Task: estimate the r²SCAN result for the tetragonal Sc$_2$SbTe (110) surface (space group P4/mmm, tetragonal) (thickness t = 11.6 Å).
Answer: mean nearest-neighbour distance 2.884 Å, film thickness t from the outermost nuclear positions 9.233 Å and min. internuclear distance 2.795 Å

Task: estimate the r²SCAN result for the monoclinic yttrium monocarbide (010) surface (space group C2/m, monoclinic) (thickness t = 5.2 Å).
Answer: mean nearest-neighbour distance 1.869 Å, film thickness t from the outermost nuclear positions 3.402 Å and min. internuclear distance 1.335 Å

Task: estimate the HSE result for the δ-lithium metaaluminate (110) surface (thickness t = 6.9 Å).
Answer: mean nearest-neighbour distance 1.841 Å, film thickness t from the outermost nuclear positions 5.613 Å and min. internuclear distance 1.740 Å

Task: estimate the r²SCAN result for the monoclinic MoSi$_3$C$_4$ (010) surface (space group Cm, monoclinic) (thickness t = 7.7 Å).
Answer: mean nearest-neighbour distance 1.861 Å, film thickness t from the outermost nuclear positions 6.206 Å and min. internuclear distance 1.783 Å

Q: What does HSE give for the orthorhombic calcium zirconium trioxide (010) surface (space group Cmcm, orthorhombic) (thickness t = 15.5 Å)?
A: The mean nearest-neighbour distance is 2.116 Å, the film thickness t from the outermost nuclear positions is 14.53 Å and the min. internuclear distance is 2.030 Å.

Task: estimate the r²SCAN result for the monoclinic BaAsF (010) surface (space group C2/m, monoclinic) (thickness t = 4.5 Å).
Answer: mean nearest-neighbour distance 2.485 Å, film thickness t from the outermost nuclear positions 2.070 Å and min. internuclear distance 2.345 Å

Task: estimate the r²SCAN result for the monoclinic AuCu$_2$NiSn$_2$ (100) surface (space group C2/m, monoclinic) (thickness t = 19.5 Å).
Answer: mean nearest-neighbour distance 2.567 Å, film thickness t from the outermost nuclear positions 17.33 Å and min. internuclear distance 2.460 Å

Q: What does GGA-PBEsol give for a (110)-cut slab of VIrCuGa (around 10 angstroms thick, outermost copper swapped out for manganese) (remark: doubtful)?
A: The mean nearest-neighbour distance is 2.472 Å, the vertical distance between the top and bottom atoms is 8.902 Å and the shortest interatomic distance between a substituted site and the remainder of the film is 2.366 Å.

Task: estimate the r²SCAN result for the hexagonal Sc$_3$CoGa$_3$Sn$_2$ (10$\bar{1}$0) surface (space group P$\bar{6}$2m, hexagonal) (thickness t = 18.0 Å).
Answer: mean nearest-neighbour distance 2.609 Å, film thickness t from the outermost nuclear positions 16.58 Å and min. internuclear distance 2.467 Å

Q: What does GGA-PBEsol give for a (10$\bar{1}$0)-cut slab of BaRh$_2$In (thickness ≈ 12 Å, indices referred to the ordered cell, Cu substituted for the outermost Rh)?
A: The mean nearest-neighbour distance is 2.695 Å, the vertical distance between the top and bottom atoms is 10.07 Å and the shortest interatomic distance between a substituted site and the remainder of the film is 2.490 Å.

Q: What does HSE give for the (100) surface of FrTl2Cl3 (space group I4/mmm) (9.4 Å film)?
A: The mean nearest-neighbour distance is 3.116 Å, the film thickness t from the outermost nuclear positions is 8.222 Å and the min. internuclear distance is 3.016 Å.

Task: estimate the r²SCAN result for the (010) surface of NiSiSe (space group Pca21) (11.4 Å film).
Answer: mean nearest-neighbour distance 2.307 Å, film thickness t from the outermost nuclear positions 10.04 Å and min. internuclear distance 2.276 Å

Q: What does HSE give for the (010) surface of PbSnSSe (space group P21/m) (6.3 Å film)?
A: The mean nearest-neighbour distance is 2.625 Å, the film thickness t from the outermost nuclear positions is 4.174 Å and the min. internuclear distance is 2.392 Å.

Q: What does r²SCAN give for the (100) surface of SrMgAg (space group P4/nmm) (9.1 Å film)?
A: The mean nearest-neighbour distance is 2.979 Å, the film thickness t from the outermost nuclear positions is 6.872 Å and the min. internuclear distance is 2.785 Å.

Task: estimate the r²SCAN result for the (10-10) surface of MoCo5 (space group P-62m) (11.3 Å film) (remark: doubtful).
Answer: mean nearest-neighbour distance 2.442 Å, film thickness t from the outermost nuclear positions 10.02 Å and min. internuclear distance 2.353 Å

Q: What does HSE give for the monoclinic CsZnInP$_2$ (010) surface (space group C2/m, monoclinic) (thickness t = 8.3 Å)?
A: The mean nearest-neighbour distance is 2.662 Å, the film thickness t from the outermost nuclear positions is 7.186 Å and the min. internuclear distance is 2.287 Å.